Calculated properties

A (10-1)-oriented surface of FeNiSb<sub>4</sub> (P2/m) was studied in DFT-r2SCAN, where its surface energy equals 0.93 J/m². tetragonal BaO2 (I4/mmm) (start: r²SCAN, carriers: holes) was studied in G0W0@r2SCAN, with spin-orbit coupling where it matters, averaged at 300 K, over all directions, where its mean hole mass by G0W0 equals 2.74 mₑ. Within r2SCAN+rVV10, Zr<sub>4</sub>BN<sub>3</sub> (Cmcm) is found to have a volume of 12.4 Å³ per atom. Sr<sub>3</sub>Si<sub>4</sub> (Immm) was studied in DFT-r2SCAN, where its volume equals 25.5 Å³ per atom. Within r2SCAN+rVV10, a (011)-oriented surface of Sc<sub>2</sub>TeSe<sub>2</sub> (Immm) is found to have a semilocal electron affinity of 4.78 eV and a semilocal ionisation energy of 5.46 eV. CaCu<sub>2</sub>Ga<sub>3</sub> (P6/mmm) was studied in DFT-r2SCAN, where its shear modulus equals 57 GPa and its Young's modulus equals 140 GPa. Zn<sub>4</sub>BeS<sub>5</sub> (I-4) was studied in DFT-r2SCAN, where its magnetic moment equals 0.00 μB per atom. Within DFT-r2SCAN, Y<sub>2</sub>HfN (Immm) is found to have a shear modulus of 47 GPa and a Young's modulus of 119 GPa.